{"formula": "rock salt Al0.75Sc0.25N with Zn on 4.17% of the cation sites and O on 4.17% of the anion sites", "case": "stress-free, one quasi-random Al34Sc12Zn2N46O2 cell", "xc": "r2SCAN+rVV10", "effective coordination number of N": 5.8, "mean bond length of N [Å]": 2.076, "effective coordination number of O": 5.5, "mean bond length of O [Å]": 2.122}
{"formula": "P21/c HfO₂ co-doped with 6.25% Nb on the cation sublattice and 3.12% N on the anion sublattice", "case": "relaxed lattice parameters and positions (zero stress), one Hf₃₀Nb₂O₆₂N₂ SQS, no configurational averaging", "xc": "r2SCAN+rVV10", "effective coordination number of N": 3.5, "mean bond length of N [Å]": 2.103}
{"formula": "Li-V co-doped h-BN-like AlN (4.17% Li, 4.17% V of cation sites), constrained to be planar", "case": "relaxed lattice parameters and positions (zero stress), one Al₄₄Li₂V₂N₄₈ SQS, no configurational averaging", "xc": "r2SCAN+rVV10", "effective coordination number of N": 4.6, "mean bond length of N [Å]": 1.941}
{"formula": "layered hexagonal phase of Al₀.₇₅Sc₀.₂₅N with a lanthanum cation fraction of 16.7%, constrained to stay flat", "case": "εxx = εyy = -2% referred to the wurtzite phase's (0001) plane, one SQS realization, Al₂₈Sc₁₂La₈N₄₈", "xc": "r2SCAN+rVV10", "effective coordination number of N": 3.0, "mean bond length of N [Å]": 1.904}
{"formula": "Ca-Hf co-doped wurtzite AlN with 25% Ca and 25% Hf on the cation sites", "case": "relaxed lattice parameters and positions (zero stress), one Al₂₄Ca₁₂Hf₁₂N₄₈ SQS, no configurational averaging", "xc": "r2SCAN+rVV10", "effective coordination number of N": 3.3, "mean bond length of N [Å]": 1.975}
{"formula": "Zn-Sn co-doped wurtzite GaN with 4.17% Zn and 4.17% Sn on the cation sites", "case": "relaxed lattice parameters and positions (zero stress), one Ga₄₄Zn₂Sn₂N₄₈ SQS, no configurational averaging", "xc": "r2SCAN+rVV10", "effective coordination number of N": 4.0, "mean bond length of N [Å]": 1.952}
{"formula": "layered hexagonal (held flat) AlN with Ca on 8.33% of the cation sites and Ti on 8.33% of the cation sites", "case": "stress-free, one quasi-random Al40Ca4Ti4N48 cell", "xc": "r2SCAN+rVV10", "effective coordination number of N": 4.5, "mean bond length of N [Å]": 1.971}
{"formula": "Mg-Zr co-doped h-BN-like AlN (4.17% Mg, 4.17% Zr of cation sites), constrained to be planar", "case": "relaxed lattice parameters and positions (zero stress), one Al₄₄Mg₂Zr₂N₄₈ SQS, no configurational averaging", "xc": "r2SCAN+rVV10", "effective coordination number of N": 4.6, "mean bond length of N [Å]": 1.958}
{"formula": "zinc blende GaN co-doped with 6.25% Zn and 2.08% Mo on the cation sites", "case": "relaxed lattice parameters and positions (zero stress), one Ga₄₄Zn₃MoN₄₈ SQS, no configurational averaging", "xc": "r2SCAN+rVV10", "effective coordination number of N": 4.0, "mean bond length of N [Å]": 1.946}
{"formula": "Ca-Ti co-doped wurtzite AlN with 16.7% Ca and 16.7% Ti on the cation sites", "case": "(0001) film, -1% epitaxial strain, one Al₃₂Ca₈Ti₈N₄₈ SQS supercell", "xc": "r2SCAN+rVV10", "effective coordination number of N": 3.5, "mean bond length of N [Å]": 1.910}
{"formula": "layered hexagonal phase of Ga₀.₇₅Sc₀.₂₅N with an aluminum cation fraction of 33.3%, constrained to stay flat", "case": "relaxed lattice parameters and positions (zero stress), one Ga₂₀Al₁₆Sc₁₂N₄₈ SQS, no configurational averaging", "xc": "r2SCAN+rVV10", "effective coordination number of N": 4.3, "mean bond length of N [Å]": 2.010}
{"formula": "Mg-Ta co-doped h-BN-like AlN (16.7% Mg, 8.33% Ta of cation sites), constrained to be planar", "case": "εxx = εyy = -1% referred to the wurtzite phase's (0001) plane, one SQS realization, Al₃₆Mg₈Ta₄N₄₈", "xc": "r2SCAN+rVV10", "effective coordination number of N": 3.5, "mean bond length of N [Å]": 1.843}
{"formula": "layered hexagonal phase of Al₀.₆₇Sc₀.₃₃N with a lanthanum cation fraction of 16.7%, constrained to stay flat", "case": "εxx = εyy = +2% referred to the wurtzite phase's (0001) plane, one SQS realization, Al₂₄Sc₁₆La₈N₄₈", "xc": "r2SCAN+rVV10", "effective coordination number of N": 3.4, "mean bond length of N [Å]": 1.989}
{"formula": "wurtzite Al0.83Sc0.17N with In on 8.33% of the cation sites", "case": "stress-free, one quasi-random Al36Sc8In4N48 cell", "xc": "r2SCAN+rVV10", "effective coordination number of N": 3.8, "mean bond length of N [Å]": 1.932}
{"formula": "Zn-Zr co-doped wurtzite AlN with 16.7% Zn and 16.7% Zr on the cation sites", "case": "(0001) film, -2% epitaxial strain, one Al₃₂Zn₈Zr₈N₄₈ SQS supercell", "xc": "r2SCAN+rVV10", "effective coordination number of N": 3.8, "mean bond length of N [Å]": 1.921}
{"formula": "rock salt Al0.67Sc0.33N with B on 2.08% of the cation sites", "case": "stress-free, one quasi-random Al31Sc16BN48 cell", "xc": "r2SCAN+rVV10", "effective coordination number of N": 5.4, "mean bond length of N [Å]": 2.053}